Simulation summary

tetragonal Hf2TiSi2 (P4/mbm) was studied in DFT (r2SCAN), where its computed E_g^SOC equals 0.00 eV.

Within DFT (r2SCAN), orthorhombic SrCoNi (Imma) is found to have a crystal density of 6.54 g cm⁻³.

Within hybrid DFT (HSE06), triclinic C17H12N2O (P-1) is found to have a computed smallest direct band-gap energy E_g,dir of 2.65 eV and a computed E_g^SOC of 2.64 eV.

BaWO4 (P21/c) was studied in DFT (r2SCAN), where its average volume per atom equals 14.8 Å³ per atom.

orthorhombic CuScSb2S5 (Cmc2_1) was studied in r2SCAN+rVV10, where its computed energy gap equals 0.97 eV.

Within r2SCAN+rVV10, tetragonal Fr5CuO2Te (P4/mmm) is found to have a ⟨q_Bader⟩(Fr) of 0.75 e, a ⟨q_Bader⟩(Cu) of 0.33 e, a ⟨q_Bader⟩(O) of -1.34 e and a ⟨q_Bader⟩(Te) of -1.42 e.

monoclinic CuZnP2O7 (C2) was studied in DFT (r2SCAN), where its hole mass along an axis tilted 8° from [10−1] equals 5.0 mₑ, its hole effective mass at 21 degrees from the direction perpendicular to the ab plane equals 19 mₑ and its b-axis hole mass m_h,b equals 21 mₑ.

hexagonal Hf3Co2Zn3 (P-62m) was studied in DFT (r2SCAN), where its largest sphere-integrated spin magnetic moment equals 0.78 μ_B, its average spin splitting in the highest 1 eV of occupied states equals 0.023 eV, its mean spin splitting ⟨ΔE_s⟩ of the empty bands (lowest 1 eV) equals 0.012 eV, its maximum current spin polarization equals 0.0 % and its energy difference E_non-AM − E_AM between the most stable non-altermagnetic and altermagnetic orders equals 4.2 meV per magnetic atom.

orthorhombic BaPd2In3 (Cmcm) was studied in DFT (r2SCAN), where its computed energy gap equals 0.00 eV.

Within r2SCAN+rVV10, triclinic NpBrCl4 (P-1) is found to have an electron density-of-states effective mass of 6.7 mₑ, a N_C (300 K) of 4.4e+20 cm⁻³, a ΔE to next CB (same spin) of 0.06 eV, an energy separation to the opposite-spin conduction band minimum of 0.86 eV, a hole mass of 6.6 mₑ and a density of states effective mass of holes of 6.0 mₑ.

tetragonal KBa4As3O (I4/mcm) was studied in r2SCAN+rVV10, where its formation energy from the elements equals -1.61 eV per atom.

rhombohedral NaLiCa2Cl6 (R3) was studied in r2SCAN+rVV10 shifted to the HSE06 gap, where its refractive index n (λ → ∞) equals 1.66, its ion-clamped dielectric constant equals 2.76, its RI at 589 nm equals 1.68, its zero-frequency electronic birefringence Δn(0) equals 0.005, its Δn at 589 nm equals 0.006 and its Abbe coefficient equals 47.